Computed values

According to HSE06 hybrid DFT, a Si vacancy near the interface of nitrided SiO2 on the polar faces of 4H-SiC (1.3 Å into the 4H-SiC from interface 2, the C face, (000-1), of 4H-SiC against nitrided SiO2, at a site bonded to 2 C + 2 N) (remark: one site in one model) has an integrated spin density in charge state -3 of 1 μ_B, a min. N-C distance across vacancy (charge state -3) of 3.39 Å and a maximum on-site spin moment from Hirshfeld partitioning, on C, charge state -3 of 0.59 μ_B. According to rev-vdW-DF2, an adatom of chlorine on the (110)-oriented rhodium surface (Cl coverage 1.6 atoms/nm², lowest-energy site) has a height of Cl relative to the top atomic plane of the clean surface of 1.98 Å, a nearest Cl–Rh separation of 2.36 Å and an AIM atomic charge q_Cl of -0.40 e.